DFT results

crystal & symmetry & functional & remark & formation energy [eV per atom] & expt. \\
\hline
Y3AgZn3Si2 & P-62m & HSE06 & doubtful: it includes the strain energy of another functional's geometry & -0.6 & - \\
Nb$_{4}$B$_{2}$SnO & P$\bar{6}$m2, No. 187 & HSE06 & - & -0.9 & - \\
hexagonal Na3P & P63/mmc & LDA & - & -0.4 & formation enthalpy = -32 kcal/mol (Na3As type) \\
Nb$_{2}$HgCl$_{6}$ (niobium mercury chloride) & C2/m, No. 12 & HSE06+D3(BJ) & - & -1.2 & - \\